First-principles data

Calculations on TiIrCu4 (#216) (+1.2% biaxial strain in the (001) plane) with PBEsol yield a computed bandgap energy of 0.00 eV.